With TASK, we obtain for O vacancy with added N near the amorphous SiO2/amorphous InGaZnO4 interface (1.3 Å into the amorphous InGaZnO4 from interface 1) (remark: one site in one model; the glass itself may hold the carrier; the passivant doesn't stay bonded at the defect; includes a wider rearrangement of the stack; an unsure charge correction; the same calculation in HSE06 missed its lab check) a transition level above valence band of amorphous InGaZnO4 (+4/+3) of 0.40 eV. With hybrid DFT (HSE06), we obtain for vacant O site near the boundary between non-crystalline Al2O3 and non-crystalline InGaZnO4 (0.2 Å into the amorphous InGaZnO4 from interface 1) (remark: one site in one model; a metastable level; the glass itself may hold the carrier; this method missed its lab check) a transition level above valence band of amorphous InGaZnO4 (+1/0) of 2.12 eV.